Computed values

Cd5 S2 Se3 in No. 160, (0001)-plane biaxial strain: -0.5%
functional: DFT (PBEsol)
volume: 26.6 Å³/atom